r2SCAN with HSE06's shift run on a-SiMgOxNy (Si:Mg = 88:12, O:N = 13:87) (remark: a learned potential made the glass) finished: computed Tauc gap = 4.568 eV, refractive index at 633 nm = 1.977
r2SCAN with HSE06's shift run on a-As18Ge17Sb9Se56 (remark: a learned potential made the glass; this method failed a lab check: Tauc gap, between like materials) finished: computed Tauc gap = 1.405 eV